orthorhombic intermetallic HfBi in Cmcm by DFT-r2SCAN => bare Drude plasma energy 2.40 eV, lowest of the three principal unscreened plasma energies 1.96 eV, lowest plasmon excitation energy 17.26 eV, solar absorptance αs (opaque) 48 %, fraction of daylight transmitted by a 10-nm-thick film 21 %, width of the hyperbolic region 0.00 eV